Computed values

interstitial O near the interface of amorphous HfO2 on amorphous In2O3 (1.7 Å into the amorphous HfO2 from interface 2, bonded to 2 In + 1 O at charge +2, bonded to 2 Hf + 1 In at charge -2) was studied in DFT (r2SCAN) (remark: one site in one model; a metastable level in HSE06; includes a wider rearrangement of the stack; the defect moves or rebonds away from this site; not converged with the cell's size; the same calculation in HSE06 missed its lab check), where its thermodynamic charge-state transition energy (-1/-2) measured from the valence band top of amorphous In2O3 equals 0.15 eV.